Calculated properties

Task: estimate the GGA-PBEsol result for Zr2Nb2Ge3 in C2/m (+0.75% biaxial strain in the (001) plane).
Answer: calculated energy band gap 0.00 eV